Relaxed structures from a DFT study of an adlayer of Cp on Al-terminated Ni2Al3(10-11)

They can include metastable forms and reference structures, such as a clean host or a free molecule. Learned potentials proposed many of the starting structures, and made any amorphous part.

A slab (Al60C5H5Ni30), relaxed in rev-vdW-DF2 with the first 50 atoms held:
100
Lattice="11.7163 0 0 -5.5533 10.3166 0 0 0 27.5" pbc="T T F"
Al 5.361 1.13 6
Al 1.908 3.193 6
Al -1.546 5.256 6
Al 6.716 7.32 6
Al 3.262 9.383 6
Al 2.685 0.572 6.108
Al 8.154 1.882 6.054
Al -0.769 2.635 6.108
Al 4.7 3.946 6.054
Al 7.493 4.698 6.108
Al 1.246 6.009 6.054
Al 4.039 6.762 6.108
Al -2.208 8.072 6.054
Al 0.585 8.825 6.108
Al 6.055 10.136 6.054
Ni 9.837 0.777 7.418
Ni 6.383 2.841 7.418
Ni 2.929 4.904 7.418
Ni -0.524 6.967 7.418
Ni -3.978 9.031 7.418
Ni 7.162 0.221 7.528
Ni 3.708 2.284 7.528
Ni 0.254 4.348 7.528
Ni -3.2 6.411 7.528
Ni 5.063 8.474 7.528
Al 2.598 0.427 8.839
Al -0.856 2.49 8.839
Al 7.407 4.553 8.839
Al 3.953 6.617 8.839
Al 0.499 8.68 8.839
Al 5.391 1.179 8.892
Al 8.184 1.932 8.946
Al 1.937 3.243 8.892
Al 4.73 3.995 8.946
Al -1.517 5.306 8.892
Al 1.276 6.059 8.946
Al 6.746 7.369 8.892
Al -2.178 8.122 8.946
Al 3.292 9.433 8.892
Al 6.085 10.185 8.946
Ni 7.074 0.074 10.257
Ni 3.62 2.138 10.257
Ni 0.166 4.201 10.257
Ni -3.287 6.264 10.257
Ni 4.975 8.328 10.257
Ni 0.945 1.582 10.366
Ni 9.207 3.645 10.366
Ni 5.753 5.708 10.366
Ni 2.299 7.771 10.366
Ni -1.155 9.835 10.366
Al 4.678 3.861 11.634
Al 1.203 5.924 11.645
Al -2.262 7.993 11.644
Al 5.991 10.076 11.634
Al 2.6 0.451 11.703
Al 8.094 1.781 11.7
Al -1.485 5.359 11.748
Al 3.973 6.63 11.703
Al 0.521 8.717 11.725
Al 3.326 9.467 11.75
Al 5.405 1.226 11.75
Al -0.82 2.539 11.765
Al 1.987 3.281 11.756
Al 7.433 4.608 11.766
Al 6.755 7.431 11.757
Ni 9.85 0.858 13.233
Ni 0.818 1.39 13.24
Ni 6.449 2.89 13.234
Ni 9.117 3.494 13.152
Ni 3 4.995 13.244
Ni 5.644 5.506 13.241
Ni 2.192 7.586 13.188
Ni -3.932 9.136 13.244
Ni -1.267 9.652 13.188
Ni -0.473 7.052 13.253
Al 2.767 0.693 14.434
Al 5.465 1.058 14.425
Al 1.829 3.217 14.437
Al 4.512 3.587 14.37
Al 1.093 5.744 14.412
Al 4.108 6.891 14.434
Al 6.774 7.262 14.437
Al -2.368 7.811 14.411
Al 3.15 9.44 14.425
Al 5.828 9.8 14.37
Al -1.557 5.238 14.473
Al 0.582 8.819 14.509
Al -0.832 2.55 14.647
Al 7.449 4.603 14.647
Al 8.104 1.797 14.707
C 8.591 2.612 16.512
C 10.143 2.787 16.566
C 8.011 4.062 16.566
C -1.37 4.211 16.922
C -2.546 4.916 16.921
H -1.056 2.085 17.239
H 7.148 4.187 17.24
H -0.401 4.633 17.197
H -2.633 5.969 17.196
H 8.231 2.011 17.364

A slab (Al60C5H5Ni30), relaxed in rev-vdW-DF2 with the first 50 atoms held:
100
Lattice="11.7163 0 0 -5.5533 10.3166 0 0 0 27.5" pbc="T T F"
Al 5.361 1.13 6
Al 1.908 3.193 6
Al -1.546 5.256 6
Al 6.716 7.32 6
Al 3.262 9.383 6
Al 2.685 0.572 6.108
Al 8.154 1.882 6.054
Al -0.769 2.635 6.108
Al 4.7 3.946 6.054
Al 7.493 4.698 6.108
Al 1.246 6.009 6.054
Al 4.039 6.762 6.108
Al -2.208 8.072 6.054
Al 0.585 8.825 6.108
Al 6.055 10.136 6.054
Ni 9.837 0.777 7.418
Ni 6.383 2.841 7.418
Ni 2.929 4.904 7.418
Ni -0.524 6.967 7.418
Ni -3.978 9.031 7.418
Ni 7.162 0.221 7.528
Ni 3.708 2.284 7.528
Ni 0.254 4.348 7.528
Ni -3.2 6.411 7.528
Ni 5.063 8.474 7.528
Al 2.598 0.427 8.839
Al -0.856 2.49 8.839
Al 7.407 4.553 8.839
Al 3.953 6.617 8.839
Al 0.499 8.68 8.839
Al 5.391 1.179 8.892
Al 8.184 1.932 8.946
Al 1.937 3.243 8.892
Al 4.73 3.995 8.946
Al -1.517 5.306 8.892
Al 1.276 6.059 8.946
Al 6.746 7.369 8.892
Al -2.178 8.122 8.946
Al 3.292 9.433 8.892
Al 6.085 10.185 8.946
Ni 7.074 0.074 10.257
Ni 3.62 2.138 10.257
Ni 0.166 4.201 10.257
Ni -3.287 6.264 10.257
Ni 4.975 8.328 10.257
Ni 0.945 1.582 10.366
Ni 9.207 3.645 10.366
Ni 5.753 5.708 10.366
Ni 2.299 7.771 10.366
Ni -1.155 9.835 10.366
Al 8.093 1.818 11.63
Al 1.22 5.924 11.63
Al -2.264 7.993 11.645
Al 6.012 10.047 11.645
Al 2.619 0.462 11.728
Al -0.849 2.517 11.7
Al 4.643 3.849 11.662
Al -1.469 5.35 11.747
Al 0.519 8.698 11.7
Al 3.307 9.495 11.748
Al 5.421 1.213 11.752
Al 1.953 3.285 11.752
Al 7.439 4.598 11.754
Al 3.978 6.668 11.756
Al 6.764 7.4 11.821
Ni 5.651 5.536 13.146
Ni 9.89 0.883 13.226
Ni 0.832 1.405 13.186
Ni 6.405 2.912 13.237
Ni 9.081 3.453 13.227
Ni 2.983 4.955 13.235
Ni -0.454 7.064 13.226
Ni 2.192 7.568 13.229
Ni -1.256 9.65 13.187
Ni -3.927 9.117 13.275
Al 5.276 1.159 14.434
Al 7.953 1.549 14.373
Al -0.708 2.746 14.442
Al 1.974 3.131 14.433
Al -1.625 5.289 14.422
Al 1.051 5.674 14.374
Al -2.35 7.813 14.415
Al 0.657 8.933 14.441
Al 3.333 9.325 14.424
Al 5.897 9.89 14.417
Al 2.686 0.572 14.511
Al 4.619 3.808 14.569
Al 7.442 4.636 14.604
Al 4.006 6.679 14.612
Al 6.709 7.313 14.614
C 6.848 5.096 16.532
C 4.699 6.35 16.527
C 6.255 6.546 16.462
C 4.509 4.915 16.845
C 5.701 4.227 16.858
H 5.794 3.175 17.138
H 3.55 4.475 17.13
H 7.704 4.971 17.212
H 4.178 7.02 17.229
H 6.613 7.162 17.305

A slab (Al60C5H5Ni30), relaxed in rev-vdW-DF2 with the first 50 atoms held:
100
Lattice="11.7163 0 0 -5.5533 10.3166 0 0 0 27.5" pbc="T T F"
Al 5.361 1.13 6
Al 1.908 3.193 6
Al -1.546 5.256 6
Al 6.716 7.32 6
Al 3.262 9.383 6
Al 2.685 0.572 6.108
Al 8.154 1.882 6.054
Al -0.769 2.635 6.108
Al 4.7 3.946 6.054
Al 7.493 4.698 6.108
Al 1.246 6.009 6.054
Al 4.039 6.762 6.108
Al -2.208 8.072 6.054
Al 0.585 8.825 6.108
Al 6.055 10.136 6.054
Ni 9.837 0.777 7.418
Ni 6.383 2.841 7.418
Ni 2.929 4.904 7.418
Ni -0.524 6.967 7.418
Ni -3.978 9.031 7.418
Ni 7.162 0.221 7.528
Ni 3.708 2.284 7.528
Ni 0.254 4.348 7.528
Ni -3.2 6.411 7.528
Ni 5.063 8.474 7.528
Al 2.598 0.427 8.839
Al -0.856 2.49 8.839
Al 7.407 4.553 8.839
Al 3.953 6.617 8.839
Al 0.499 8.68 8.839
Al 5.391 1.179 8.892
Al 8.184 1.932 8.946
Al 1.937 3.243 8.892
Al 4.73 3.995 8.946
Al -1.517 5.306 8.892
Al 1.276 6.059 8.946
Al 6.746 7.369 8.892
Al -2.178 8.122 8.946
Al 3.292 9.433 8.892
Al 6.085 10.185 8.946
Ni 7.074 0.074 10.257
Ni 3.62 2.138 10.257
Ni 0.166 4.201 10.257
Ni -3.287 6.264 10.257
Ni 4.975 8.328 10.257
Ni 0.945 1.582 10.366
Ni 9.207 3.645 10.366
Ni 5.753 5.708 10.366
Ni 2.299 7.771 10.366
Ni -1.155 9.835 10.366
Al 8.092 1.815 11.633
Al 1.22 5.925 11.634
Al -2.261 7.991 11.642
Al 6.006 10.048 11.643
Al 2.62 0.462 11.73
Al -0.852 2.512 11.696
Al 1.95 3.29 11.745
Al 4.636 3.846 11.694
Al 7.427 4.575 11.721
Al 0.517 8.691 11.699
Al 5.425 1.215 11.753
Al -1.473 5.346 11.758
Al 3.982 6.676 11.774
Al 6.77 7.404 11.801
Al 3.302 9.493 11.757
Ni 5.664 5.548 13.149
Ni 9.881 0.888 13.23
Ni 0.833 1.401 13.181
Ni 9.086 3.45 13.222
Ni 2.988 4.955 13.23
Ni -0.456 7.059 13.243
Ni 2.185 7.571 13.236
Ni -1.256 9.653 13.177
Ni 6.402 2.924 13.251
Ni -3.935 9.112 13.272
Al 5.246 1.183 14.432
Al 7.933 1.54 14.371
Al -0.69 2.752 14.43
Al 2.005 3.12 14.415
Al -1.618 5.28 14.437
Al 1.062 5.661 14.378
Al -2.357 7.816 14.405
Al 0.657 8.956 14.432
Al 3.34 9.317 14.438
Al 5.893 9.903 14.413
Al 2.678 0.558 14.515
Al 7.466 4.687 14.531
Al 6.679 7.319 14.575
Al 4.642 3.86 14.663
Al 3.965 6.657 14.668
C 4.747 6.183 16.497
C 6.199 6.763 16.529
C 4.935 4.632 16.559
C 6.36 4.428 16.881
C 7.064 5.612 16.867
H 6.793 3.46 17.15
H 4.248 4.102 17.237
H 8.114 5.703 17.151
H 6.34 7.636 17.185
H 4.154 6.548 17.353

A slab (Al60C5H5Ni30), relaxed in rev-vdW-DF2 with the first 50 atoms held:
100
Lattice="11.7163 0 0 -5.5533 10.3166 0 0 0 27.5" pbc="T T F"
Al 5.361 1.13 6
Al 1.908 3.193 6
Al -1.546 5.256 6
Al 6.716 7.32 6
Al 3.262 9.383 6
Al 2.685 0.572 6.108
Al 8.154 1.882 6.054
Al -0.769 2.635 6.108
Al 4.7 3.946 6.054
Al 7.493 4.698 6.108
Al 1.246 6.009 6.054
Al 4.039 6.762 6.108
Al -2.208 8.072 6.054
Al 0.585 8.825 6.108
Al 6.055 10.136 6.054
Ni 9.837 0.777 7.418
Ni 6.383 2.841 7.418
Ni 2.929 4.904 7.418
Ni -0.524 6.967 7.418
Ni -3.978 9.031 7.418
Ni 7.162 0.221 7.528
Ni 3.708 2.284 7.528
Ni 0.254 4.348 7.528
Ni -3.2 6.411 7.528
Ni 5.063 8.474 7.528
Al 2.598 0.427 8.839
Al -0.856 2.49 8.839
Al 7.407 4.553 8.839
Al 3.953 6.617 8.839
Al 0.499 8.68 8.839
Al 5.391 1.179 8.892
Al 8.184 1.932 8.946
Al 1.937 3.243 8.892
Al 4.73 3.995 8.946
Al -1.517 5.306 8.892
Al 1.276 6.059 8.946
Al 6.746 7.369 8.892
Al -2.178 8.122 8.946
Al 3.292 9.433 8.892
Al 6.085 10.185 8.946
Ni 7.074 0.074 10.257
Ni 3.62 2.138 10.257
Ni 0.166 4.201 10.257
Ni -3.287 6.264 10.257
Ni 4.975 8.328 10.257
Ni 0.945 1.582 10.366
Ni 9.207 3.645 10.366
Ni 5.753 5.708 10.366
Ni 2.299 7.771 10.366
Ni -1.155 9.835 10.366
Al 8.1 1.803 11.644
Al 4.636 3.886 11.634
Al -2.23 7.988 11.634
Al 6.011 10.05 11.645
Al 2.618 0.44 11.703
Al -0.834 2.526 11.725
Al 7.409 4.577 11.703
Al 1.186 5.908 11.7
Al 3.323 9.486 11.748
Al 5.401 1.241 11.756
Al 1.971 3.277 11.75
Al -1.502 5.353 11.75
Al 3.989 6.666 11.765
Al 6.796 7.407 11.756
Al 0.526 8.735 11.766
Ni 0.837 1.396 13.188
Ni 6.43 2.945 13.244
Ni 9.094 3.461 13.189
Ni 2.942 4.984 13.232
Ni 5.627 5.515 13.24
Ni -0.459 7.017 13.234
Ni 2.21 7.62 13.152
Ni -3.908 9.12 13.244
Ni -1.263 9.632 13.241
Ni 9.889 0.862 13.254
Al 2.752 0.7 14.434
Al 5.418 1.072 14.437
Al 7.993 1.618 14.411
Al 1.797 3.249 14.425
Al 4.475 3.61 14.37
Al 7.575 4.819 14.434
Al -1.445 5.186 14.425
Al 6.637 7.343 14.437
Al -2.395 7.715 14.372
Al 5.903 9.872 14.414
Al -0.771 2.631 14.508
Al 3.254 9.361 14.473
Al 3.977 6.673 14.647
Al 0.543 8.73 14.648
Al 1.195 5.924 14.706
C 1.682 6.74 16.51
C 3.235 6.904 16.567
C 1.111 8.194 16.565
C 3.448 8.325 16.925
C 2.277 9.039 16.92
H 3.748 6.197 17.239
H 0.253 8.323 17.245
H 4.42 8.741 17.2
H 2.199 10.093 17.196
H 1.317 6.139 17.36

A slab (Al60C5H5Ni30), relaxed in rev-vdW-DF2 with the first 50 atoms held:
100
Lattice="11.7163 0 0 -5.5533 10.3166 0 0 0 27.5" pbc="T T F"
Al 5.361 1.13 6
Al 1.908 3.193 6
Al -1.546 5.256 6
Al 6.716 7.32 6
Al 3.262 9.383 6
Al 2.685 0.572 6.108
Al 8.154 1.882 6.054
Al -0.769 2.635 6.108
Al 4.7 3.946 6.054
Al 7.493 4.698 6.108
Al 1.246 6.009 6.054
Al 4.039 6.762 6.108
Al -2.208 8.072 6.054
Al 0.585 8.825 6.108
Al 6.055 10.136 6.054
Ni 9.837 0.777 7.418
Ni 6.383 2.841 7.418
Ni 2.929 4.904 7.418
Ni -0.524 6.967 7.418
Ni -3.978 9.031 7.418
Ni 7.162 0.221 7.528
Ni 3.708 2.284 7.528
Ni 0.254 4.348 7.528
Ni -3.2 6.411 7.528
Ni 5.063 8.474 7.528
Al 2.598 0.427 8.839
Al -0.856 2.49 8.839
Al 7.407 4.553 8.839
Al 3.953 6.617 8.839
Al 0.499 8.68 8.839
Al 5.391 1.179 8.892
Al 8.184 1.932 8.946
Al 1.937 3.243 8.892
Al 4.73 3.995 8.946
Al -1.517 5.306 8.892
Al 1.276 6.059 8.946
Al 6.746 7.369 8.892
Al -2.178 8.122 8.946
Al 3.292 9.433 8.892
Al 6.085 10.185 8.946
Ni 7.074 0.074 10.257
Ni 3.62 2.138 10.257
Ni 0.166 4.201 10.257
Ni -3.287 6.264 10.257
Ni 4.975 8.328 10.257
Ni 0.945 1.582 10.366
Ni 9.207 3.645 10.366
Ni 5.753 5.708 10.366
Ni 2.299 7.771 10.366
Ni -1.155 9.835 10.366
Al 8.106 1.795 11.643
Al 4.638 3.879 11.633
Al -2.234 7.988 11.634
Al 6.002 10.055 11.642
Al 2.616 0.439 11.699
Al -0.834 2.525 11.73
Al 7.411 4.576 11.696
Al -1.504 5.354 11.745
Al 1.182 5.909 11.694
Al 3.973 6.639 11.721
Al 5.401 1.24 11.757
Al 1.971 3.278 11.753
Al 6.789 7.41 11.758
Al 0.528 8.74 11.774
Al 3.316 9.467 11.801
Ni 2.21 7.612 13.15
Ni 0.843 1.4 13.177
Ni 6.426 2.952 13.23
Ni 9.095 3.464 13.181
Ni 5.632 5.514 13.222
Ni -0.466 7.019 13.23
Ni -3.91 9.122 13.243
Ni -1.269 9.635 13.235
Ni 9.881 0.859 13.272
Ni 2.948 4.988 13.252
Al 2.756 0.703 14.432
Al 5.438 1.064 14.438
Al 7.992 1.65 14.412
Al 1.791 3.247 14.432
Al 4.479 3.604 14.372
Al 7.572 4.816 14.43
Al -1.449 5.184 14.415
Al 6.644 7.344 14.438
Al -2.392 7.725 14.379
Al 5.905 9.88 14.405
Al -0.776 2.621 14.515
Al 4.012 6.752 14.531
Al 3.226 9.383 14.576
Al 1.188 5.925 14.665
Al 0.511 8.722 14.667
C 1.292 8.249 16.497
C 2.744 8.83 16.53
C 1.48 6.699 16.561
C 2.905 6.496 16.884
C 3.608 7.68 16.87
H 3.337 5.529 17.156
H 0.791 6.171 17.239
H 4.659 7.772 17.154
H 2.885 9.704 17.185
H 0.698 8.616 17.351

A slab (Al60C10H10Ni30), relaxed in rev-vdW-DF2 with the first 50 atoms held:
110
Lattice="11.7163 0 0 -5.5533 10.3166 0 0 0 27.5" pbc="T T F"
Al 5.361 1.13 6
Al 1.908 3.193 6
Al -1.546 5.256 6
Al 6.716 7.32 6
Al 3.262 9.383 6
Al 2.685 0.572 6.108
Al 8.154 1.882 6.054
Al -0.769 2.635 6.108
Al 4.7 3.946 6.054
Al 7.493 4.698 6.108
Al 1.246 6.009 6.054
Al 4.039 6.762 6.108
Al -2.208 8.072 6.054
Al 0.585 8.825 6.108
Al 6.055 10.136 6.054
Ni 9.837 0.777 7.418
Ni 6.383 2.841 7.418
Ni 2.929 4.904 7.418
Ni -0.524 6.967 7.418
Ni -3.978 9.031 7.418
Ni 7.162 0.221 7.528
Ni 3.708 2.284 7.528
Ni 0.254 4.348 7.528
Ni -3.2 6.411 7.528
Ni 5.063 8.474 7.528
Al 2.598 0.427 8.839
Al -0.856 2.49 8.839
Al 7.407 4.553 8.839
Al 3.953 6.617 8.839
Al 0.499 8.68 8.839
Al 5.391 1.179 8.892
Al 8.184 1.932 8.946
Al 1.937 3.243 8.892
Al 4.73 3.995 8.946
Al -1.517 5.306 8.892
Al 1.276 6.059 8.946
Al 6.746 7.369 8.892
Al -2.178 8.122 8.946
Al 3.292 9.433 8.892
Al 6.085 10.185 8.946
Ni 7.074 0.074 10.257
Ni 3.62 2.138 10.257
Ni 0.166 4.201 10.257
Ni -3.287 6.264 10.257
Ni 4.975 8.328 10.257
Ni 0.945 1.582 10.366
Ni 9.207 3.645 10.366
Ni 5.753 5.708 10.366
Ni 2.299 7.771 10.366
Ni -1.155 9.835 10.366
Al 8.108 1.806 11.643
Al 4.652 3.884 11.637
Al -2.234 8.001 11.636
Al 2.616 0.434 11.699
Al -0.836 2.542 11.739
Al 1.992 3.295 11.7
Al 7.414 4.57 11.708
Al -1.514 5.366 11.745
Al 1.179 5.917 11.698
Al 3.315 9.499 11.725
Al 6.001 10.036 11.686
Al 5.403 1.235 11.773
Al 4.001 6.68 11.77
Al 6.808 7.406 11.754
Al 0.529 8.741 11.771
Ni 9.911 0.851 13.217
Ni 0.836 1.43 13.171
Ni 9.086 3.437 13.241
Ni 2.955 4.995 13.202
Ni 5.625 5.521 13.246
Ni -0.471 7.045 13.22
Ni 2.219 7.606 13.156
Ni 6.441 2.941 13.252
Ni -3.924 9.138 13.258
Ni -1.26 9.623 13.264
Al 1.772 3.291 14.332
Al 2.742 0.714 14.414
Al 7.989 1.533 14.383
Al 4.466 3.598 14.362
Al 7.59 4.886 14.421
Al -1.411 5.163 14.393
Al 6.519 7.439 14.41
Al -2.444 7.674 14.356
Al 3.401 9.296 14.401
Al 5.401 1.079 14.462
Al -0.797 2.567 14.61
Al 6.014 10.065 14.617
Al 1.153 5.905 14.672
Al 3.938 6.612 14.7
Al 0.602 8.746 14.652
C 1.601 6.661 16.505
C 3.15 6.742 16.622
C 1.106 8.143 16.572
C -0.214 0.557 16.796
C -0.598 1.964 16.794
H 10.107 2.302 17.039
C 2.296 8.906 17.027
H 5.242 10.073 17.009
C 1.175 0.5 17.078
C 0.582 2.707 17.108
C 3.414 8.122 17.073
C 1.662 1.818 17.239
H 0.628 3.789 17.226
H 3.611 5.96 17.247
H 0.221 8.289 17.213
H -3.795 9.901 17.183
H 1.174 6.076 17.34
H 2.263 9.959 17.319
H 2.695 2.095 17.438
H 4.396 8.447 17.42

A slab (Al60C10H10Ni30), relaxed in rev-vdW-DF2 with the first 50 atoms held:
110
Lattice="11.7163 0 0 -5.5533 10.3166 0 0 0 27.5" pbc="T T F"
Al 5.361 1.13 6
Al 1.908 3.193 6
Al -1.546 5.256 6
Al 6.716 7.32 6
Al 3.262 9.383 6
Al 2.685 0.572 6.108
Al 8.154 1.882 6.054
Al -0.769 2.635 6.108
Al 4.7 3.946 6.054
Al 7.493 4.698 6.108
Al 1.246 6.009 6.054
Al 4.039 6.762 6.108
Al -2.208 8.072 6.054
Al 0.585 8.825 6.108
Al 6.055 10.136 6.054
Ni 9.837 0.777 7.418
Ni 6.383 2.841 7.418
Ni 2.929 4.904 7.418
Ni -0.524 6.967 7.418
Ni -3.978 9.031 7.418
Ni 7.162 0.221 7.528
Ni 3.708 2.284 7.528
Ni 0.254 4.348 7.528
Ni -3.2 6.411 7.528
Ni 5.063 8.474 7.528
Al 2.598 0.427 8.839
Al -0.856 2.49 8.839
Al 7.407 4.553 8.839
Al 3.953 6.617 8.839
Al 0.499 8.68 8.839
Al 5.391 1.179 8.892
Al 8.184 1.932 8.946
Al 1.937 3.243 8.892
Al 4.73 3.995 8.946
Al -1.517 5.306 8.892
Al 1.276 6.059 8.946
Al 6.746 7.369 8.892
Al -2.178 8.122 8.946
Al 3.292 9.433 8.892
Al 6.085 10.185 8.946
Ni 7.074 0.074 10.257
Ni 3.62 2.138 10.257
Ni 0.166 4.201 10.257
Ni -3.287 6.264 10.257
Ni 4.975 8.328 10.257
Ni 0.945 1.582 10.366
Ni 9.207 3.645 10.366
Ni 5.753 5.708 10.366
Ni 2.299 7.771 10.366
Ni -1.155 9.835 10.366
Al 8.125 1.799 11.634
Al 4.626 3.89 11.635
Al -2.242 8.01 11.627
Al 5.426 1.246 11.736
Al 7.418 4.578 11.692
Al -1.509 5.381 11.725
Al 1.194 5.907 11.699
Al 6.802 7.403 11.743
Al 3.318 9.49 11.734
Al 6.006 10.037 11.667
Al 2.642 0.473 11.756
Al -0.826 2.549 11.752
Al 1.964 3.27 11.801
Al 3.993 6.673 11.77
Al 0.526 8.746 11.76
Ni 0.844 1.415 13.131
Ni 2.213 7.623 13.143
Ni 9.902 0.843 13.222
Ni 6.455 2.955 13.206
Ni 9.093 3.452 13.201
Ni 2.951 4.988 13.228
Ni 5.643 5.521 13.214
Ni -0.461 7.057 13.195
Ni -3.928 9.114 13.219
Ni -1.273 9.633 13.253
Al -2.422 7.686 14.347
Al 5.359 1.123 14.403
Al 7.978 1.566 14.373
Al 4.515 3.645 14.365
Al 7.606 4.867 14.411
Al -1.371 5.164 14.356
Al 6.556 7.403 14.39
Al 3.365 9.312 14.424
Al 2.655 0.556 14.589
Al -0.822 2.547 14.609
Al 1.826 3.253 14.556
Al 0.571 8.765 14.632
Al 5.992 10.007 14.558
Al 1.176 5.932 14.671
Al 3.955 6.624 14.673
C 1.441 2.495 16.432
C 2.038 1.049 16.506
C -0.105 2.302 16.542
C 1.648 6.729 16.499
C 3.195 6.848 16.596
C 1.115 8.192 16.559
C 0.886 0.177 16.832
C -0.297 0.882 16.868
C 2.293 9.004 16.943
C 3.441 8.256 16.968
H -4.574 9.44 17.106
H 10.455 0.456 17.155
H 2.885 0.931 17.2
H -0.63 2.999 17.212
H 1.827 3.134 17.245
H 0.241 8.336 17.216
H 2.237 10.064 17.202
H 1.24 6.12 17.324
H 3.681 6.111 17.256
H 4.425 8.634 17.254

A slab (Al60C10H10Ni30), relaxed in rev-vdW-DF2 with the first 50 atoms held:
110
Lattice="11.7163 0 0 -5.5533 10.3166 0 0 0 27.5" pbc="T T F"
Al 5.361 1.13 6
Al 1.908 3.193 6
Al -1.546 5.256 6
Al 6.716 7.32 6
Al 3.262 9.383 6
Al 2.685 0.572 6.108
Al 8.154 1.882 6.054
Al -0.769 2.635 6.108
Al 4.7 3.946 6.054
Al 7.493 4.698 6.108
Al 1.246 6.009 6.054
Al 4.039 6.762 6.108
Al -2.208 8.072 6.054
Al 0.585 8.825 6.108
Al 6.055 10.136 6.054
Ni 9.837 0.777 7.418
Ni 6.383 2.841 7.418
Ni 2.929 4.904 7.418
Ni -0.524 6.967 7.418
Ni -3.978 9.031 7.418
Ni 7.162 0.221 7.528
Ni 3.708 2.284 7.528
Ni 0.254 4.348 7.528
Ni -3.2 6.411 7.528
Ni 5.063 8.474 7.528
Al 2.598 0.427 8.839
Al -0.856 2.49 8.839
Al 7.407 4.553 8.839
Al 3.953 6.617 8.839
Al 0.499 8.68 8.839
Al 5.391 1.179 8.892
Al 8.184 1.932 8.946
Al 1.937 3.243 8.892
Al 4.73 3.995 8.946
Al -1.517 5.306 8.892
Al 1.276 6.059 8.946
Al 6.746 7.369 8.892
Al -2.178 8.122 8.946
Al 3.292 9.433 8.892
Al 6.085 10.185 8.946
Ni 7.074 0.074 10.257
Ni 3.62 2.138 10.257
Ni 0.166 4.201 10.257
Ni -3.287 6.264 10.257
Ni 4.975 8.328 10.257
Ni 0.945 1.582 10.366
Ni 9.207 3.645 10.366
Ni 5.753 5.708 10.366
Ni 2.299 7.771 10.366
Ni -1.155 9.835 10.366
Al 4.665 3.887 11.631
Al -2.231 7.991 11.636
Al 5.994 10.077 11.637
Al 2.61 0.447 11.695
Al 5.392 1.252 11.736
Al 8.088 1.788 11.704
Al 2 3.279 11.736
Al -1.494 5.369 11.732
Al 1.194 5.907 11.704
Al 6.782 7.431 11.744
Al 3.336 9.482 11.732
Al -0.814 2.549 11.767
Al 7.429 4.617 11.762
Al 3.997 6.667 11.763
Al 0.53 8.745 11.767
Ni 9.122 3.496 13.138
Ni 2.207 7.627 13.139
Ni 9.855 0.872 13.22
Ni 0.828 1.39 13.217
Ni 6.441 2.926 13.213
Ni 2.976 4.996 13.213
Ni -0.451 7.028 13.218
Ni -3.912 9.144 13.221
Ni -1.269 9.642 13.216
Ni 5.632 5.509 13.258
Al 4.466 3.553 14.345
Al 2.799 0.763 14.405
Al 5.545 1.02 14.371
Al 1.725 3.303 14.371
Al -1.409 5.177 14.416
Al 6.708 7.31 14.414
Al -2.385 7.734 14.361
Al 3.121 9.47 14.416
Al 5.839 9.82 14.362
Al 7.491 4.652 14.619
Al 3.996 6.741 14.621
Al 8.09 1.819 14.693
Al -0.847 2.506 14.671
Al 1.219 5.921 14.691
Al 0.505 8.694 14.671
C 8.572 2.641 16.506
C 1.711 6.733 16.506
C 10.121 2.778 16.586
C 8.026 4.1 16.551
C 3.253 6.953 16.552
C 1.089 8.157 16.589
C -1.36 4.203 16.924
C -2.523 4.928 16.916
C 3.419 8.375 16.921
C 2.224 9.046 16.933
H 7.147 4.248 17.2
H -0.383 4.61 17.196
H -2.587 5.99 17.164
H 3.802 6.252 17.203
H 4.381 8.828 17.171
H 2.111 10.098 17.205
H -1.101 2.069 17.271
H 0.225 8.249 17.268
H 8.18 2.054 17.356
H 1.382 6.105 17.353
